clean ruthenium (0001) surface, reaction Ru(EtCp)2 → C14H17Ru* + H* (by C-H scission; Ru(EtCp)2 = bis(ethylcyclopentadienyl)ruthenium) at a full inhibitor layer of 1,3-diisopropylimidazol-2-ylidene (bound by IiPr → C9H15N2* + ½ H2; 1.9 per nm²), surface cell area 1.57 nm² | r2SCAN+rVV10 | q_Bader of the reacting C atom at the transition state -0.17 e | q_Bader of the reacting H atom at the transition state -0.03 e